Calculated properties

r²SCAN on r²SCAN+rVV10 geometries run on clean monoclinic HfO2(-111) surface, C atom (in C4H9O; bonded to 3 H and C; one of 3 alike) of reacted tBuOH (split into C4H9O (on Hf) and H (on O)), at a coverage of 0.76/nm² (remark: other products may be lower) finished: Bader charge of C (ground state) = 0.00 e, Bader charge of C (with the core hole, counting its charge) = -1.09 e, adsorbate's gain of Bader electrons with the core hole (which overstates the charge transfer) = 0.14, range of the initial-state C 1s shifts over the like atoms (highest less lowest) = 0.42 eV